Compound; Space group; Case; Method; Result
MoPt3; Pmmn; +1.6% biaxial strain in the (100) plane; OFR2; "density of states within about 0.2 eV of the Fermi level 0.737 states/eV per atom; energy relative to the unstrained cell 11.74 meV/atom; mean in-plane stress, positive in tension 7.524 GPa"
PdAuNiSn2; P3m1; biaxially strained by +0.5% in the (10-10) plane; optB88-vdW; "density of states within about 0.2 eV of the Fermi level 0.415 states/eV per atom; energy relative to the unstrained cell 0.190 meV/atom; mean in-plane stress, positive in tension 0.478 GPa"
V4C3; C2/m; -; r2SCAN+SOC; density of states within about 0.2 eV of the Fermi level 0.553 states/eV per atom
Nb5V2; R-3m; -; r²SCAN; density of states within about 0.2 eV of the Fermi level 1.452 states/eV per atom
HfMoS3Te; P3m1; (0001) biaxial strain, ε∥ = +1.6%, ε⊥ = 0; optPBE-vdW; "density of states within about 0.2 eV of the Fermi level 0.354 states/eV per atom; energy relative to the unstrained cell 6.407 meV/atom; mean in-plane stress, positive in tension 2.924 GPa"
Ta4Nb4MnFe; Cmmm; ε_[010] = +0.8%, uniaxial; r2SCAN+SOC; "density of states within about 0.2 eV of the Fermi level 0.685 states/eV per atom; uniaxial stress, positive in tension 1.889 GPa"
TiAl3-type Pd3In; I4/mmm; +0.75% uniaxial strain along [110]; r²SCAN; "density of states within about 0.2 eV of the Fermi level 0.360 states/eV per atom; mean Fermi velocity 7.279 10⁵ m/s; energy relative to the unstrained cell 0.271 meV/atom; uniaxial stress, positive in tension 0.752 GPa"
TiNi2Si2; I4/mmm; -; HISS; density of states within about 0.2 eV of the Fermi level 0.451 states/eV per atom
Pd2AuCu3; P4/mmm; -; GGA-PBEsol; density of states within about 0.2 eV of the Fermi level 0.279 states/eV per atom
Zr2PdSi2; Immm; -; BEEF-vdW; density of states within about 0.2 eV of the Fermi level 0.673 states/eV per atom
LiS8; P-1; at 4.5 GPa; r2SCAN+D3(BJ); density of states within about 0.2 eV of the Fermi level 0.226 states/eV per atom
Ru2Al3; I4/mmm; -1% uniaxial strain along [100]; r²SCAN; "density of states within about 0.2 eV of the Fermi level 0.248 states/eV per atom; energy relative to the unstrained cell 1.187 meV/atom; uniaxial stress, positive in tension -2.825 GPa"
Fe3Co4Ga; P4/mmm; -; HSE; "density of states within about 0.2 eV of the Fermi level 0.228 states/eV per atom; spin polarisation near the Fermi level -0.60 %; largest spin moment on one atom 3.232 μB"
CaZn; Pm-3m; -; r²SCAN; "density of states within about 0.2 eV of the Fermi level 0.621 states/eV per atom; mean Fermi velocity 6.993 10⁵ m/s; Drude plasma energy (mean over directions) 6.323 eV; resistivity times mean free path, ρλ (mean over directions) 10.12 10⁻¹⁶ Ω m²"
TiNbVW; F-43m; -; r2SCAN+rVV10; "density of states within about 0.2 eV of the Fermi level 1.592 states/eV per atom; mean Fermi velocity 3.895 10⁵ m/s"
Ti4Ru3Al; Pmmm; -; r²SCAN; density of states within about 0.2 eV of the Fermi level 0.431 states/eV per atom